1. strontium and niobium co-doped ZrO$_{2}$, monoclinic P21/c polymorph, 3.12% and 6.25% of cation sites respectively, fully relaxed, single Zr$_{29}$Nb$_{2}$SrO$_{64}$ SQS: r²SCAN+rVV10 (remark: not checked against measurements) mean electronic dielectric constant 4.97
2. polar orthorhombic (Pca21) HfO$_{2}$ with Ba on 6.25% of the cation sites and Ta on 12.5% of the cation sites, fully relaxed, single Hf$_{26}$Ta$_{4}$Ba$_{2}$O$_{64}$ SQS: r²SCAN (remark: not checked against measurements) mean electronic dielectric constant 4.83
3. monoclinic (P21/c) Hf0.25Zr0.75O2 with Ga on 12.5% of the cation sites and compensating vacancies on 3.12% of the O sites, stress-free, one quasi-random Zr21Hf7Ga4O62 cell: LDA (remark: not checked against measurements) mean electronic dielectric constant 5.06
4. monoclinic Hf$_{0.25}$Zr$_{0.75}$O$_{2}$, space group P21/c, doped with gallium (6.25% of cation sites) and containing 1.56% compensating oxygen vacancies, fully relaxed, single Zr$_{23}$Hf$_{7}$Ga$_{2}$O$_{63}$ SQS: r²SCAN+rVV10 (remark: not checked against measurements) mean electronic dielectric constant 4.74
5. Y,Si-codoped m-ZrO$_{2}$ (P21/c), 12.5% Y and 6.25% Si per cation site, compensating V_O on 3.12% of O sites, fully relaxed, single Zr$_{26}$Y$_{4}$Si$_{2}$O$_{62}$ SQS: r²SCAN (remark: not checked against measurements; the monoclinic phase is strongly distorted) mean electronic dielectric constant 4.51
6. Al-doped tetragonal ZrO$_{2}$ (P42/nmc) with 12.5% cation-site substitution, 3.12% of O sites vacant for charge compensation, and clustered dopants on neighbouring sites, Zr$_{28}$Al$_{4}$O$_{62}$ supercell, cell shape and volume relaxed to zero stress: PBEsol (remark: not checked against measurements; the tetragonal cell is distorted, and is tetragonal only on average) mean electronic dielectric constant 5.22
7. orthorhombic Pca2_1 Hf$_{0.5}$Zr$_{0.5}$O$_{2}$ with Gd and Si on 12.5% and 6.25% of the cation sites and compensating V_O on 3.12% of the O sites, fully relaxed, single Hf$_{13}$Zr$_{13}$Gd$_{4}$Si$_{2}$O$_{62}$ SQS: LDA (remark: not checked against measurements; a more distorted form of the stress-free polar phase is lower) mean electronic dielectric constant 5.07
8. strontium and tungsten co-doped HfO$_{2}$, monoclinic P21/c polymorph, 3.12% and 3.12% of cation sites respectively, fully relaxed, single Hf$_{30}$SrWO$_{64}$ SQS: r²SCAN+rVV10 (remark: not checked against measurements) mean electronic dielectric constant 4.65